First-principles data

Q: What does DFT (r2SCAN) give for He bound to the Ni vacancy in cubic trinickel silicide (Ni3Si) (Pm-3m) (He coordination: 8 Ni + 4 Si)?
A: The Bader charge on He is -0.11 e and the He Bader volume is 4.6 Å³.

Q: What does r2SCAN+rVV10 give for one He atom in Na2Si2O5 (amorphous) (at one cell's bottleneck, in a ring of 1 Na, 5 Si and 6 O atoms, centred 1.51 Å from the nearest atom of the undisturbed glass, closest contact He to Na 2.01 Å, at the transition state) (remark: a learned potential made the glass; the top is approximate, as no saddle converged)?
A: The Bader charge on He is -0.02 e, the maximum displacement d_max of any glass atom is 0.69 Å and the ΔE_strain of the amorphous host is 0.25 eV.

Task: estimate the DFT (r2SCAN) result for one additional He atom incorporated in an amorphous MoN matrix (in one cell, at the highest saddle of the easiest endless path, with nearby atoms Mo 1.83, N 1.84, N 1.96, N 1.99, Mo 2.27 Å away) (remark: a learned potential made the glass).
Answer: Bader charge on He -0.06 e, approximate volume change per added He atom 8.9 Å³, change in total magnetic moment of the supercell when He is added 1.12 Bohr magnetons and largest single-atom displacement in the host matrix (species: Mo) 1.05 Å

Task: estimate the DFT (r2SCAN) result for He bound to the Si vacancy in orthorhombic titanium disilicide (TiSi2) (Cmcm) (most favorable of the nonequivalent Si sites, He surrounded by 6 Ti and 6 Si atoms).
Answer: Bader charge on He -0.12 e and He Bader volume 5.4 Å³